First-principles data

According to DFT (r2SCAN), PdSSn (P2<sub>1</sub>3) has a rms displacement along one axis at 0 K (Pd) of 0.035 Å, a rms displacement along one axis at 0 K (Sn) of 0.036 Å and a rms displacement along one axis at 0 K (S) of 0.048 Å.
According to DFT (r2SCAN), Ni3PtSi4 (P21/m) has a rms displacement along one axis at 0 K (Ni) of 0.040 Å, a rms displacement along one axis at 0 K (Pt) of 0.029 Å and a rms displacement along one axis at 0 K (Si) of 0.047 Å.
According to r2SCAN+rVV10, Ho6RhBi2 (P-62m) has a rms displacement along one axis at 0 K (Ho) of 0.037 Å, a rms displacement along one axis at 0 K (Rh) of 0.050 Å and a rms displacement along one axis at 0 K (Bi) of 0.033 Å.
According to r2SCAN+U, CrO<sub>6</sub>SbSn (P4<sub>2</sub>nm) has a rms displacement along one axis at 0 K (Cr) of 0.035 Å, a rms displacement along one axis at 0 K (Sn) of 0.029 Å, a rms displacement along one axis at 0 K (Sb) of 0.027 Å and a rms displacement along one axis at 0 K (O) of 0.052 Å.
According to DFT (r2SCAN), Cr<sub>3</sub>Mg<sub>2</sub>ScSe<sub>8</sub> (R-3m) has a rms displacement along one axis at 0 K (Mg) of 0.058 Å, a rms displacement along one axis at 0 K (Sc) of 0.049 Å, a rms displacement along one axis at 0 K (Cr) of 0.043 Å and a rms displacement along one axis at 0 K (Se) of 0.042 Å.
At the r2SCAN+U level, BiFe<sub>2</sub>O<sub>6</sub>Y (R3) shows a rms displacement along one axis at 0 K (Y) of 0.038 Å, a rms displacement along one axis at 0 K (Bi) of 0.031 Å, a rms displacement along one axis at 0 K (Fe) of 0.039 Å and a rms displacement along one axis at 0 K (O) of 0.057 Å.
At the DFT (r2SCAN) level, O<sub>5</sub>SrTi<sub>2</sub> (Cmcm) shows a rms displacement along one axis at 0 K (Sr) of 0.044 Å, a rms displacement along one axis at 0 K (Ti) of 0.042 Å and a rms displacement along one axis at 0 K (O) of 0.057 Å.
According to DFT (r2SCAN), RbNa5Be8O11 (P-1) has a rms displacement along one axis at 0 K (Rb) of 0.048 Å, a rms displacement along one axis at 0 K (Na) of 0.071 Å, a rms displacement along one axis at 0 K (Be) of 0.061 Å and a rms displacement along one axis at 0 K (O) of 0.058 Å.
At the r2SCAN+rVV10 level, BiNSr<sub>2</sub>Zn (P2<sub>1</sub>/m) shows a rms displacement along one axis at 0 K (Sr) of 0.044 Å, a rms displacement along one axis at 0 K (Zn) of 0.046 Å, a rms displacement along one axis at 0 K (Bi) of 0.035 Å and a rms displacement along one axis at 0 K (N) of 0.066 Å.
According to DFT (r2SCAN), Ca3La3(BO3)5 (P63mc) has a rms displacement along one axis at 0 K (Ca) of 0.045 Å, a rms displacement along one axis at 0 K (La) of 0.033 Å, a rms displacement along one axis at 0 K (B) of 0.052 Å and a rms displacement along one axis at 0 K (O) of 0.059 Å.
At the r2SCAN+rVV10 level, Ag<sub>6</sub>S<sub>8</sub>TaV (P-4m2) shows a rms displacement along one axis at 0 K (Ag) of 0.055 Å, a rms displacement along one axis at 0 K (Ta) of 0.034 Å, a rms displacement along one axis at 0 K (V) of 0.043 Å and a rms displacement along one axis at 0 K (S) of 0.055 Å.
According to DFT (r2SCAN), Mg<sub>3</sub>Nb<sub>6</sub>O<sub>11</sub> (P-3m1) has a rms displacement along one axis at 0 K (Mg) of 0.049 Å, a rms displacement along one axis at 0 K (Nb) of 0.030 Å and a rms displacement along one axis at 0 K (O) of 0.052 Å.